Simulation summary

YCu4Al2 (I4/mmm) was studied in r²SCAN, where its calculated bandgap equals 0.00 eV.
BaMnBiF (P4/nmm) was studied in HSE06, where its calculated bandgap equals 1.42 eV.
tetragonal Ni<sub>6</sub>GeAs (P4/mmm) was studied in r²SCAN, where its calculated bandgap equals 0.00 eV.
orthorhombic RbNa<sub>2</sub>PdO<sub>2</sub> (Pnnm) was studied in HSE06, where its calculated bandgap equals 1.82 eV.
tetragonal K<sub>2</sub>GeBr<sub>2</sub>Cl<sub>2</sub> (I4/mmm) was studied in HSE06, where its calculated bandgap equals 1.93 eV.
Within HSE06, orthorhombic Co<sub>2</sub>Se (Cmcm) is found to have a calculated bandgap of 0.00 eV.
Within HSE06, monoclinic C<sub>16</sub>H<sub>12</sub>N<sub>8</sub>Zn (C2/c) is found to have a calculated bandgap of 4.85 eV.
Within r2SCAN+rVV10, monoclinic Ba<sub>3</sub>In<sub>2</sub>Sb<sub>4</sub> (C2/c) is found to have a calculated bandgap of 0.68 eV.